First-principles data

When Ca2Rh2ZnSn3 in Cm is calculated with r²SCAN, the n(Sn 5p) per atom summed over filled states is 3.1 and the barycentre of the filled part of the Sn 5p band referenced to the Fermi energy is -2.94 eV.
We ran r²SCAN on CePdSi in P63/mmc and found that its ΔEf is -0.93 eV per atom.
We ran r²SCAN on La2IrAuC in P4/mmm and found that its optical absorption per unit volume of a small spherical particle in water between 400 and 700 nm is 23 μm²/μm³ and its optical absorption per unit volume of a small spherical particle in water between 700 and 1350 nm is 7.5 μm²/μm³.
When GdAsO in Imm2 is calculated with r²SCAN, the ΔEf is -2.48 eV per atom.